{"formula": "PtS2 on PtSeTe", "xc": "r2SCAN+rVV10 with HSE06 band edges", "electron barrier from the lower sheet into the upper [eV]": -0.382}
{"formula": "HfSSe/WSi2N4 bilayer", "xc": "r2SCAN+rVV10 with HSE06 band edges", "electron barrier from the lower sheet into the upper [eV]": -1.847}